Crystal	Space group	Case	Method	Remark	Result
adlayer of atomic Pt on Si-terminated PtSi(011) (axes b < a < c)	-	1.58 nm² cell	r²SCAN+rVV10//rev-vdW-DF2	not checked against measurements; the surface itself rearranges; at best metastable in rev-vdW-DF2; lies above a mixture of thinner and denser layers in rev-vdW-DF2	E_f per adsorbate at 5.1 nm⁻² (average, referenced to bulk Pt) 0.16 eV
Ga1 N1	No. 186	wurtzite structure, in compression along [2-1-10], other stresses relaxed	r²SCAN	past the peak, where the crystal may have given way; past the first instability in r2SCAN	E_strain at 28% compressive strain 1475.9 meV per atom
Ru substituting for one Si atom in the top layer of the Ni/Si-terminated NiSi(111) surface	-	axes b < a < c, Ru relaxes off the site	rev-vdW-DF2	this method missed its lab check on pure metals; a whole plane shifted sideways, so it may depend on the slab's size; metastable, as a structure with a displaced host atom lies lower	E_sub (Ru replacing Si, solid Ru and Si as references) 1.90 eV; ΔE_seg (this site minus the equivalent site at 4.9 Å depth) -0.58 eV
an O vacancy near the interface of HfO2/SiO2 on Si(001)	-	0.1 Å into the amorphous HfO2 from interface 2, the first interface of SiO2 with HfO2, at a site bonded to 2 Hf + 1 Si	HSE06	one site in one model; one charge is only metastable; the glass itself may hold the carrier; a nearby site is lower; a lower state of another sort isn't counted; the defect moves or rebonds away from this site; not converged with the cell's size; this method missed its lab check; includes rebonding	mass-weighted structural difference between the equilibrium geometries in charge states +1 and 0 23.8 amu^½ Å
wurtzite GaN co-doped with Zn (16.7% of cation sites) and Hf (16.7% of cation sites)	-	stress-free, one quasi-random Ga32Zn8Hf8N48 cell	r²SCAN	not checked against measurements	thickness coupling coefficient kt² 6.2 %
YAG (Y3Al5O12)	Ia-3d	Ge on Y's site, in the growth that favours it most, with chemical potentials relative to the elements of 0 eV for Ge and -5.75 eV for Y	r²SCAN with HSE06 band edges	not checked against measurements	E_form at the VBM (q = +1) -0.49 eV; E_form at the VBM (q = 0) 2.77 eV; E_form at the VBM (q = -1) 5.97 eV; defect formation energy at mid-gap 2.63 eV
hydrogenated amorphous silicon carbonitride (SiCN:H) with 21% H (modelled as Si46N32C26H28)	-	one H2O molecule, at one cell's lowest site, centred 2.14 Å from the nearest atom of the undisturbed glass, closest contact H to N 2.00 Å, at rest	r²SCAN+rVV10	the glass is a bond-switching model; for the intact gas, which may also react with the glass	guest harm. vib. freq. (highest, glass fixed) 3800 1/cm; rigid-host harmonic frequency ω of guest mode 2 (in descending order of frequency) 3460 1/cm; guest harm. vib. freq. (3rd highest, glass fixed) 1630 1/cm; 4th largest harmonic wavenumber of the guest species with the host immobilized 630 1/cm; 5th largest harmonic wavenumber of the guest species with the host immobilized 440 1/cm; 6th largest harmonic wavenumber of the guest species with the host immobilized 260 1/cm
Al3 Nb1	No. 139	(102) facet, axes: 3.8 × 3.8 × 8.6 Å	optB88-vdW//rev-vdW-DF2	not checked against measurements	workfunction 4.27 eV
alpha-quartz SiO₂	-	As-on-Si substitution next to an interstitial F atom, charge -1, spin 1/2, about C1 symmetry, nucleus: O with 1 Si at 1.59 Å and 1 As at 1.85 Å, 1.85 Å from the atom with the most spin	r²SCAN on HSE06 geometries	this charge is never the stable one	spin-up minus spin-down electron count in the atom's Voronoi cell 0.158 electrons
amorphous oxide of In and Ga in the atomic ratio 2:1	-	O atom (bonded to 3 In; 3.95 Å from the defect) at interstitial H (charge -1; as H on metal; nearest metals Ga at 1.5 Å, Ga at 2.6 Å, Ga at 2.9 Å, In at 2.9 Å and In at 3.3 Å)	HSE06 on r²SCAN geometries	such values missed their lab check; a learned potential made the glass; usually not the lowest form at this charge; includes a lasting rearrangement of the glass	¹⁷O NMR quadrupolar coupling parameter C_Q 5.36 MHz
polar orthorhombic (Pca21) Hf0.5Zr0.5O2 with Ca on 3.12% of the cation sites and compensating vacancies on 1.56% of the O sites	-	(111) film at 0% biaxial strain, one quasi-random Zr16Hf15CaO63 cell	LDA	not checked against measurements	cell length a 5.197 Å; lattice constant b 5.007 Å; c-axis lattice parameter 5.034 Å
decomposition of surface-bound PFO to surface-bound PF and oxygen adatom on Ir(111)	-	-	harmonic transition-state theory on RPBE//rev-vdW-DF2	-	log10(k_1/s⁻¹), forward step, T = 200 °C -4.7; log10(k_1/s⁻¹), forward step, T = 300 °C -1.6; log10(k_1/s⁻¹), forward step, T = 400 °C 0.6; log10(k_rev/s⁻¹) at 300 °C, per site at unit coverages 2.1